DFT results

- clean (110) facet of W, reaction Hf(NEtMe)4 → Hf(NEtMe)3* + NEtMe* (Hf(NEtMe)4 = tetrakis(ethylmethylamido)hafnium) at a full inhibitor layer of butanal (bound by butanal → C4H7O* + ½ H2; 4.0 per nm²), less one molecule per cell,, 1.48 nm² cell, gas at 10 Pa: transition-state theory on r2SCAN+rVV10 (remark: not checked against measurements; from a constrained structure, not a true saddle; with estimated vibrations) log10 of the prefactor of the reaction from the adsorbed state in s⁻¹ at 250 °C 9.6, lg(k/s⁻¹) for the reaction starting from the adsorbed state, 250 °C -22.5
- N,N'-dimethylacetamidinate (Me-amd) dissociation Al(Me-amd)I2* → AlI2* + Me-amd* on Al/Rh-terminated RhAl(110), Me-amd: N,N'-dimethylacetamidinate: rev-vdW-DF2 (remark: this method puts whole depositions too far uphill; a bond is so stretched that an adsorbate may be little more than its pieces; a pose with a barely broken bond is lower) energy of reaction with all species adsorbed separately 1.16 eV
- gaseous GaH2(NEt2), name: (diethylamido)dihydridogallium: ωB97M-V//ωB97X-D3(BJ) (remark: the ion is at best metastable) proportion of Ga 4p character in the extra electron's orbital in the optimised anion structure 64 %, proportion of Ga 4s character in the extra electron's orbital in the optimised anion structure 12 %, proportion of N 2p character in the extra electron's orbital in the optimised anion structure 9 %, proportion of H 1s character in the extra electron's orbital in the optimised anion structure 9 %, fraction of the relaxed anion's excess-electron orbital outside the occupied free-atom shells 4 %, r.m.s. radius of the attached electron's orbital in the geometry-optimised anion 2.3 Å
- low-density amorphous structure of InGaZnO4 at 5.24 grams per cubic centimetre, H atom (neighbours Ga at 1.59 Å (which has 3 O), Zn at 1.89 Å (3 O); nearest O at 2.68 and 2.70 Å) at an O vacancy holding two H (charge 0; as two H on metals; the missing O was bonded to 2 Ga and 2 Zn; nearest metals Ga at 1.8 Å, Zn at 2.1 Å, Ga at 2.7 Å, Zn at 2.7 Å and Zn at 3.6 Å): DFT (r2SCAN) (remark: such values missed their lab check, which had only other elements; a learned potential made the glass; includes a lasting rearrangement of the glass) nuclear quadrupole coupling constant C_Q of ²H 0.072 MHz, η (EFG) 0.25
- clean Ge(100)-p(2×2) surface with asymmetric dimers, surface Ge atom (bonded to H and 3 Ge; 0.4 Å below the adsorbate-free surface's top heavy atom) beside reacted HCl (split into Cl (on Ge) and H (on Ge)), coverage 0.78 per nm²: r2SCAN ΔSCF on r2SCAN+rVV10 geometries (remark: a 3p hole stands in for the 3d one; other products may be lower) BE(Ge 3d5/2) relative to E_vac of the surface prior to adsorption (single-line experimental calibration) 34.00 eV, Ge 3d5/2 chemical shift referenced to the substrate's own Ge 3d5/2 line 0.20 eV, Ge 3d5/2 initial-state shift vs. the substrate line 0.03 eV, core-hole screening contribution to the Ge 3d5/2 BE shift relative to the substrate signal 0.17 eV
- electron-impact ion-pair formation from gas-phase Se(NH2)2 yielding Se(NH2)⁺ and NH2⁻: r2SCAN-D4//ωB97X-D3(BJ) (remark: not checked against measurements) thermodynamic threshold energy at 0 K 10.21 eV
- gas-phase dissociative ionization e⁻ + ZnH(OSiMe3) → ZnH + OSiMe3⁺ (rearranged) + 2 e⁻: r2SCAN-D4//ωB97X-D3(BJ) (remark: not checked against measurements) thermodynamic threshold energy at 0 K 10.54 eV
- a shorted capacitor of tetragonal (P4mm) BaTiO3 (001) between TiC(001) electrodes, 16 cation planes thick, ending in TiO2 below and BaO above, rock-salt TiC strained to fit the film, abrupt single-domain model, polarized toward the top interface, planes counted from the interface that the polarization points away from: r2SCAN+rVV10 (remark: not checked against measurements; the electrode is strained by up to 8.2%) mean Bader charge per cation in cation plane 7 2.29 e, mean Bader charge per cation in cation plane 8 1.56 e, mean Bader charge per cation in cation plane 9 2.29 e, mean Bader charge per cation in cation plane 10 1.56 e, mean Bader charge per cation in cation plane 11 2.29 e, mean Bader charge per cation in cation plane 12 1.56 e
- dissociation of adsorbed CH2OH to adsorbed CH2 and OH on CoSi2(111): non-spin-polarized r2SCAN+rVV10//rev-vdW-DF2 (remark: the same calculation in rev-vdW-DF2 missed its lab check; these minima needn't be the lowest) ΔE‡_fwd relative to the local minimum adjoining the TS on the reactant side 0.066 eV, reverse activation energy relative to the adjacent product-side local minimum 1.535 eV
- unpassivated surface of amorphous Al2O3, etch step HBr(g) → Br (on 1 Al) + H (on 1 O) (HBr splitting its H-Br bond, starting over Al and O), 1.11 nm² cell: r2SCAN+rVV10 (remark: one patch of a glass that a learned potential made) computed band gap of the thin slab before the reaction step, including surface states 4.30 eV, computed E_g of the thin slab with adsorbed products, surface states included 4.05 eV
- hydroxylated β-Ga2O3(010) with 5.8 terminal and 5.8 bridging OH/nm², reaction O-H* + AlMe2(OiPr) → O-AlMe(OiPr)* + CH4 (first ligand exchange), 1.37 nm² cell: ωB97M-V//r2SCAN+rVV10 (remark: r2SCAN+rVV10 missed its lab check on barriers) barrier height referenced to the adsorbed state 0.75 eV, transition state energy with respect to the isolated reactants -1.40 eV, reverse activation energy from the adsorbed products 2.36 eV
- OH-terminated α-cristobalite SiO2(101) bearing 4.9 single Si–OH groups per square nanometer, N atom (in a molecule with no bond to the surface; bonded to 2 C and Si; accepting an H bond from O; one of 2 alike) of intact adsorbed SiH2(NEt2)2, coverage 0.61 per nm²: r2SCAN+rVV10 bond length d(N-C) 1.47 Å, bond length d(N-Si) 1.74 Å, H···A distance as acceptor A in O–H···A 1.93 Å, Δz above the uppermost heavy atom of the adsorbate-free surface 2.0 Å
- monoclinic (P21/c) HfO2 with Ba on 3.12% of the cation sites and compensating vacancies on 1.56% of the O sites, clamped to the polar phase's (001) plane at -3% biaxial strain, in its own lowest orientation, one quasi-random Hf31BaO63 cell: DFT (PBEsol) (remark: not checked against measurements) computed E_g (counting any defect levels) 4.0 eV
- NH2 adlayer on the Al/Ir-terminated IrAl(110) surface, 1.02 nm² cell: r2SCAN+rVV10//rev-vdW-DF2 (remark: not checked against measurements; lies above a mixture of thinner and denser layers in rev-vdW-DF2) integral formation energy per adsorbate at 9.8 nm⁻², NH3(g)/H2(g) references -0.28 eV
- Mo3Si (trimolybdenum silicide) [#223], silicon-site titanium (Ti_Si): RPBE + defect scattering theory (remark: not checked against measurements) Δρ_0/c in the dilute limit 9.11 μΩ cm per at.%
- B adatom on the mixed Ni/Si-terminated NiSi(111) surface, axes b < a < c, 1.3 B atoms/nm², most stable site: rev-vdW-DF2 B vibrational frequency (lowest of three modes, frozen lattice) 310 1/cm, middle of three vibrational eigenfrequencies with only the B atom free to move 450 1/cm, vibrational wavenumber of B in the frozen host (highest of its three modes) 594 1/cm
- the transition state of the gas-phase reaction MoO2Br2 + C6H5OH → MoO2(OC6H5)Br + HBr, singlet path; second reactant: a molecular model of a phenolic hydroxyl; surface modeled: an oxidised carbon mask, or a resist: ωB97X-D3(BJ) imaginary frequency ν‡ (absolute value) 689 1/cm, Hirshfeld fragment charge (first reactant) -0.03 e
- chain-C6 adsorbed on Ru/Si-terminated CsCl-type RuSi(110), chain-C6: a chain of bare carbon atoms: r2SCAN+rVV10//rev-vdW-DF2 (remark: the same calculation in rev-vdW-DF2 missed its lab check) ΔE_f [CH4(g)/H2(g) reference] 13.04 eV
- the gas-phase ion-pair formation e⁻ + GaO(OH) → GaO⁺ + OH⁻ + e⁻: CCSD(T)//ωB97X-D3(BJ) (remark: not checked against measurements) thermodynamic threshold energy at 0 K 12.11 eV
- isolated neutral P–Cd atom pair, lowest electronic state found: scalar-relativistic r2SCAN highest occupied molecular orbital energy at a separation of 0.6 Å -2.11 eV, highest occupied molecular orbital energy at a separation of 0.7 Å -4.88 eV, highest occupied molecular orbital energy at a separation of 0.8 Å -6.96 eV, highest occupied molecular orbital energy at a separation of 0.9 Å -6.36 eV, highest occupied molecular orbital energy at a separation of 1 Å -6.30 eV, highest occupied molecular orbital energy at a separation of 1.1 Å -6.02 eV
- interstitial C at the asymmetric 35.4° grain boundary (1 -4 1)/(-11 -4 5) (Σ27) in bcc Mo, site ranked 28 of 67 from the most stable by a learned potential, 0.79 solute atoms per nm²: LAK + Landauer transport (remark: the same calculation in r2SCAN missed its lab check on pure metals' clean boundaries) solute contribution to the specific grain boundary resistance 0.015 fΩ m², specific resistance 1.01 fΩ m², mean electron reflectance with the (1 -4 1) grain as the incident side 54.7 %, mean electron reflectance with the (-11 -4 5) grain as the incident side 53.9 %, Landauer G/A 0.5370 ×10¹⁵ S/m²
- the reaction Ti(CH3CH(CH3)OH)N* → TiN* + CH3CH(CH3)OH* on N/Ti-terminated TiN(100): optB88-vdW//rev-vdW-DF2 (remark: this method puts whole depositions too far uphill) energy of reaction with all species adsorbed separately 0.44 eV
- polar orthorhombic (Pca21) Hf0.5Zr0.5O2 with Al on 3.12% of the cation sites and F on 1.56% of the anion sites, stress-free, one quasi-random Zr16Hf15AlO63F cell, single domain, axis 1 the long one and 3 along the polarization as counted from fluorite: DFT-LDA (remark: not checked against measurements) piezo coefficient d33 -2.8 pm/V, piezo coefficient d31 -1.8 pm/V, piezo coefficient d32 -2.3 pm/V, piezo coefficient d15 -2.5 pm/V, piezo coefficient d24 8.1 pm/V, d33,f of a substrate-clamped film along the c axis -4.18 pm/V
- amorphous 2:1:1 indium-gallium-zinc oxide, H atom (of a hydroxyl; nearest O at 0.967 and 2.56 Å; its O has In at 2.17 Å (which has 6 O), In at 2.25 Å (6 O), In at 2.29 Å (6 O)) at interstitial H (charge +1; as a hydroxyl; nearest metals In at 2.7 Å, In at 2.7 Å, In at 2.8 Å, In at 3.2 Å and Ga at 3.4 Å): HSE06 on r2SCAN geometries (remark: such values missed their lab check, which had only other elements; a learned potential made the glass) nuclear quadrupole coupling constant C_Q of ²H 0.301 MHz, η (EFG) 0.03
- decomposition of chemisorbed HI into hydrogen and iodine adatoms on Ru(0001) pre-covered with 5.9 iodine atoms per nm², 1.02 nm² cell: optB88-vdW//rev-vdW-DF2 (remark: the same calculation in rev-vdW-DF2 missed its lab check on clean surfaces' barriers; the clean surface's value is doubtful; the saddle is mainly another motion than the bond's breaking) coverage-induced shift of the transition-state energy from its clean-surface value, both relative to the gas phase 0.23 eV
- Cu (copper) [#225], freestanding 1.24 nm thick membrane with (111) surface orientation, made, 6 atomic layers: PBEsol on rescaled r2SCAN geometries (remark: not checked against measurements) energy per atom relative to the bulk crystal at 0 K 0.184 eV atom⁻¹, energy relative to bulk, normalised to the nominal surface area (T = 0 K) 1.61 J/m²
- Ga0.75Sc0.25N (wurtzite), In content 8.33% of cation sites, stress-free, one quasi-random Ga32Sc12In4N48 cell, single domain: r2SCAN+rVV10 (remark: not checked against measurements) stress-form piezoelectric constant (e33) 1.54 C/m2, stress-form piezoelectric constant (e31) -0.53 C/m2, stress-form piezoelectric constant (e15) -0.29 C/m2, effective piezoelectric stress coefficient e31,f of a clamped film -1.24 C/m2
- (Mg, Si)-codoped w-GaN with Mg on 16.7% and Si on 16.7% of cation sites, stress-free, one quasi-random Ga32Mg8Si8N48 cell, uniform polarization reversal through the layered hexagonal structure: DFT (r2SCAN) (remark: not checked against measurements) energy barrier for polarization reversal 432.9 meV per formula unit, reaction energy of polarization switching, E_final − E_initial, without dopant rearrangement 2.9 meV per formula unit, c-axis spontaneous polarization, half the polarization change on switching 133.9 μC/cm2
- gas-phase dissociative electron attachment e⁻ + MePO3H2 → CH3PO2OH⁻ + H, parent molecule: methylphosphonic acid: B2GP-PLYP-D3(BJ)//ωB97X-D3(BJ) (remark: not checked against measurements) thermodynamic threshold energy at 0 K 0.81 eV
- polar o-phase HfO2 with Zr on 75% of cation sites, the dopants occupying neighbouring cation planes one after another, perpendicular to the Pca2_1 c axis, stress-free, Zr24Hf8O64 cell: DFT (PBEsol) lattice parameter a 5.250 Å, b lattice parameter 5.042 Å, unit-cell parameter c 5.063 Å
- amorphous 3:1:2 indium-gallium-zinc oxide, In atom (bonded to 6 O; 3.50 Å from the defect) at interstitial H (charge -1; as H on metal; nearest metals Ga at 1.7 Å, In at 1.9 Å, Zn at 2.2 Å, Ga at 3.0 Å and In at 3.4 Å): DFT (r2SCAN) (remark: such values missed their lab check, which had only other elements; a learned potential made the glass; the structure isn't a minimum in HSE06; usually not the lowest form at this charge) nuclear quadrupole interaction constant C_Q(¹¹⁵In) -169 MHz, η (EFG) 0.78
- amorphous oxide of In and Zn in the atomic ratio 1:5, Zn atom (bonded to 5 O; 2.34 Å from the defect) at interstitial H (charge -1; as a hydroxyl; nearest metals Zn at 2.3 Å, Zn at 2.3 Å, Zn at 2.6 Å, Zn at 2.7 Å and Zn at 2.9 Å): DFT (r2SCAN) (remark: not checked against measurements; a learned potential made the glass; it may ionize in a larger cell; metals trap two of the electrons, and in HSE06 such forms are almost never as stable as charge +1; without the cell's charged background, about 0.2 eV higher per unit of positive charge; with the core hole its sign may differ) initial-state chemical shift of the Zn 1s binding energy from its mean in the defect-free film -0.39 eV, initial-state Zn 1s core-level binding energy shift relative to the same atom in the defect-free structure -0.17 eV